## VSn2PtS8 (P2/m, No. 10), under uniaxial strain of -3.6% in the [100] direction
rev-vdW-DF2 results
average DOS within approximately ±0.4 eV of the Fermi level: 0.313 states/eV per atom
spin polarization around the Fermi energy: 57.37 %
highest spin magnetic moment among all atomic sites: 1.077 μ_B
strain energy: 9.605 meV atom⁻¹
uniaxial stress (tension positive): -4.143 GPa

## CoAu2CuSn2 (C2/m, No. 12)
GGA-PBEsol results
average DOS within approximately ±0.4 eV of the Fermi level: 0.641 states/eV per atom
highest spin magnetic moment among all atomic sites: 0.907 μ_B

## NbW2Al (P4/mmm, No. 123), P4/mmm atomic arrangement with 67% mixed pairs
r2SCAN+SOC results
average DOS within approximately ±0.4 eV of the Fermi level: 0.644 states/eV per atom
ΔE vs. I4/mmm order: -74.06 meV atom⁻¹

## ordered Hf0.8Zr0.2S0.2Te1.8 (Cm, No. 8)
r2SCAN+rVV10 results
average DOS within approximately ±0.4 eV of the Fermi level: 0.204 states/eV per atom

## Ti3IrCo2 (P-3m1), +3% uniaxial strain along [1-100]
r2SCAN meta-GGA results
average DOS within approximately ±0.4 eV of the Fermi level: 0.584 states/eV per atom
spin polarization around the Fermi energy: 57.54 %
highest spin magnetic moment among all atomic sites: 1.533 μ_B

## ordered Ba0.5Sr0.5Ga (P2/m, No. 10), P-1 atomic arrangement with 56% mixed pairs
r2SCAN meta-GGA results
remark: doubtful: the cells may differ in a second way, such as a distortion that only some of them made, so their differences needn't come from the stated change
average DOS within approximately ±0.4 eV of the Fermi level: 0.636 states/eV per atom
ΔE vs. Cmcm order: -1.221 meV atom⁻¹

## FeCoNi6B4 (Amm2), at 4 GPa
GGA-PBEsol results
average DOS within approximately ±0.4 eV of the Fermi level: 0.766 states/eV per atom
spin polarization around the Fermi energy: -15.53 %
highest spin magnetic moment among all atomic sites: 1.583 μ_B

## ScAuAl (P-62c, No. 190)
GGA-PBEsol results
average DOS within approximately ±0.4 eV of the Fermi level: 0.454 states/eV per atom

## Zr6FeCu5 (Immm, No. 71)
GGA-PBEsol results
average DOS within approximately ±0.4 eV of the Fermi level: 0.919 states/eV per atom

## ordered HfIrCoIn0.5Ga0.5 (I-4, No. 82)
GGA-PBEsol results
average DOS within approximately ±0.4 eV of the Fermi level: 0.540 states/eV per atom
spin polarization around the Fermi energy: -1.43 %
highest spin magnetic moment among all atomic sites: 0.942 μ_B
relative energy vs. the P-4m2 ordering with 100% heteroatomic pairs: 85.37 meV atom⁻¹

## UNi6Ge6 (P6/mmm, No. 191)
PBEsol+SOC results
average DOS within approximately ±0.4 eV of the Fermi level: 0.960 states/eV per atom
highest spin magnetic moment among all atomic sites: 1.621 μ_B
largest orbital moment magnitude on any atom: 1.627 μ_B

## Ti3TaC3 (Cmcm, No. 63)
mBEEF results
average DOS within approximately ±0.4 eV of the Fermi level: 0.348 states/eV per atom

## NbCrTi4Si2C8 (Pm, No. 6)
r2SCAN meta-GGA results
average DOS within approximately ±0.4 eV of the Fermi level: 0.209 states/eV per atom
spin polarization around the Fermi energy: 29.46 %

## MgAgZn2Se4 (P1)
r2SCAN meta-GGA results
average DOS within approximately ±0.4 eV of the Fermi level: 0.419 states/eV per atom
ΔE vs. I-42m order: -8.262 meV atom⁻¹

## Ti6C5Se (C2/m)
mBEEF results
average DOS within approximately ±0.4 eV of the Fermi level: 0.299 states/eV per atom

## YHfPt6 (Cmmm), Cmmm order
r2SCAN meta-GGA results
average DOS within approximately ±0.4 eV of the Fermi level: 0.461 states/eV per atom
ΔE vs. P4/mmm order: 6.538 meV atom⁻¹